Task: estimate the LDA result for Hf0.5Zr0.5O2:Te (Pca2₁, Te on 6.25% of cation sites) (unstressed, disorder represented by a single Hf15Zr15Te2O64 quasirandom cell) (remark: not checked against measurements).
Answer: lattice parameter a 5.220 Å, b 5.013 Å and c lattice parameter 5.026 Å

Q: What does RPBE ΔSCF on r²SCAN+rVV10 geometries give for a surface Ru atom (bonded to H and 9 Ru, and to C of the adsorbate; level with the adsorbate-free surface's top heavy atom; one of 2 alike) beside the adsorbed product of the step Et* → CH2=CH2* + H* (earlier: Et is adsorbed alone) on bare Ru(0001) slab (adsorption density 0.99 nm⁻²) (remark: the product may have lower forms)?
A: The EB(Ru 3d5/2) (EF = 0, calibrated to one experimental line) is 279.78 eV and the Ru 3d5/2 BE shift from the substrate signal is -0.22 eV.

Q: What does DD-PBE0 on HSE06 geometries give for C on N's site in wurtzite AlN in P63mc (charge +2, spin 1/2, about Cs symmetry, nucleus: Al with 3 N at 1.84 to 1.89 Å and 1 C at 2.30 Å, 2.3 Å from the atom with the most spin, mean of 2 alike) (remark: this charge is never the stable one; the ground state is unsure)?
A: The ²⁷Al CQ is 16.8 MHz and the site spin magnetisation (Voronoi-cell integration) is 0.052 electrons.

Task: estimate the r²SCAN+rVV10 result for H-terminated Si(111) (one H per top Si atom) with 7.8 H per nm² replaced by F (1.15 nm² surface cell).
Answer: number of severed backbonds in the slab cell 0.0

Task: estimate the scalar-relativistic MP2 result for the isolated neutral B–I diatomic system (lowest electronic state found, relative to the separated-atom limit) (remark: not checked against measurements; the basis may hold a barely bound electron too tightly).
Answer: pair interaction energy at an interatomic distance of 0.15 Å 8754.4 eV

Task: estimate the r²SCAN+rVV10 result for interstitial N at the coincidence interface of NiAl(110) with two sheets of graphene (most stable site, one solute atom per 1.04 nm², matched at 9:20 surface cells, rotated by 30°, graphene strained by 0.8% and -1.2%) (remark: an idealized interface, with no sites tried inside the graphene).
Answer: nearest Ni neighbor distance of the N solute 1.84 Å, nearest Al neighbor distance of the N solute 1.97 Å, net Bader charge of the N solute -1.97 e, magnetic moment of the N solute (Hirshfeld) 0.00 Bohr magnetons and N solute Voronoi volume 11.1 Å3

Q: What does optB88-vdW//rev-vdW-DF2 give for Pt2Si3 in P63/mmc (remark: has imaginary modes)?
A: The ΔHf(298 K), harmonic approximation is -0.432 eV atom⁻¹.

Task: estimate the r²SCAN + defect scattering theory result for In on Si's site in CoSi2 in Fm-3m (remark: not checked against measurements).
Answer: dilute-limit defect resistivity per at.% 3.43 μΩ cm per at.%

Q: What does detailed balance with unit sticking on r²SCAN+rVV10//rev-vdW-DF2 give for the SiH4 adsorbate on the Si termination of hexagonal MoSi2(10-11) (remark: the same calculation in rev-vdW-DF2 missed its lab check on binding energies)?
A: The base-10 logarithm of the desorption rate constant in s⁻¹ at 200 °C is 11.5, the base-10 logarithm of the desorption rate constant in s⁻¹ at 300 °C is 11.7 and the base-10 logarithm of the desorption rate constant in s⁻¹ at 400 °C is 11.8.

Task: estimate the r²SCAN+rVV10 result for a shorted capacitor of (0001)-oriented wurtzite-type AlN with (001)-oriented, SrO-terminated SrRuO3 electrodes (8 cation planes thick, cubic perovskite SrRuO3 strained to fit the film, abrupt single-domain model, planes counted from the interface that the polarization points away from) (remark: not checked against measurements; an electrode reconstructed).
Answer: layer-resolved out-of-plane cation–anion polar shift (cation layer 1) 0.50 Å, layer-resolved out-of-plane cation–anion polar shift (cation layer 2) 0.48 Å, layer-resolved out-of-plane cation–anion polar shift (cation layer 3) 0.49 Å, layer-resolved out-of-plane cation–anion polar shift (cation layer 4) 0.49 Å, layer-resolved out-of-plane cation–anion polar shift (cation layer 5) 0.49 Å and layer-resolved out-of-plane cation–anion polar shift (cation layer 6) 0.49 Å

Q: What does PBE0-D3(BJ) give for the gas-phase reaction HfCp2Me2 + NH3 → HfCp2Me(NH2) + CH4?
A: The size of the imaginary frequency along the reaction coordinate at the transition state is 1399 cm^-1, the transition-state N-H bond length (bond being broken) is 1.283 Å, the transition-state Hf-C bond length (bond being broken) is 2.736 Å, the TS C-H bond distance (bond being made) is 1.404 Å and the TS Hf-N bond distance (bond being made) is 2.255 Å.

Task: estimate the optB88-vdW//rev-vdW-DF2 result for Mo(CH2CHCH2)Cp(CO) adsorbed on Mo(110) (remark: the same calculation in rev-vdW-DF2 missed its lab check; some starts fell apart, so it may be short-lived).
Answer: formation energy referenced to solid Mo and gas-phase CH4, H2O and H2 6.54 eV